First-principles data

Cd3CoSeS3 (Amm2)
functional: optB88-vdW
largest spin moment on one atom: 2.427 μB

chromium silicon telluride (CrSiTe3) (R-3), I substituting for Te (I_Te), substitution level 1/18
functional: r2SCAN+rVV10
largest spin moment on one atom: 3.334 μB

MgCd2ZnSe4 (P1), Bi substituting for Cd (Bi_Cd) (site 2 of 2), substitution level 1/8
functional: SCAN
largest spin moment on one atom: 0.256 μB

copper metasilicate (CuSiO3) (Pmma)
functional: PBE+D3(BJ)
remark: not the ground state
largest spin moment on one atom: 0.662 μB

La3YO6 (P3m1), N substituting for O (site 3 of 6), 1 in 18
functional: LDA
remark: doubtful
largest spin moment on one atom: 0.494 μB

CoNiBr4 (P2/m), 2D sheet, 1-layer slab
functional: rev-vdW-DF2
largest spin moment on one atom: 2.415 μB

vacancy-ordered double perovskite Cs2PtCl6 (Fm-3m), neutral Pt vacancy, 36-atom cell
functional: PBEsol
remark: doubtful
largest spin moment on one atom: 0.680 μB

Cr2Si2TeS5, 2D sheet
functional: WC
remark: not the ground state
largest spin moment on one atom: 2.765 μB

double perovskite Ba2ZnMoO6, N substituting for O (N_O), substitution level 1/24
functional: PBE
largest spin moment on one atom: 0.268 μB

TiTa2NbO8 (Imm2)
functional: r²SCAN
remark: doubtful
largest spin moment on one atom: 0.540 μB

Ce4IrRuFe2Si4 (I-42m)
functional: PBEsol
largest spin moment on one atom: 0.460 μB
energy of mixing from Ce2RuFeSi2 and Ce2IrFeSi2 in the P-4m2 structure: 1.843 meV/atom

GST124 (GeSb2Te4), Cd substituting for Sb (Cd_Sb) (site 1 of 2) in a sheet, substitution level 1/8
functional: PBE
largest spin moment on one atom: 0.068 μB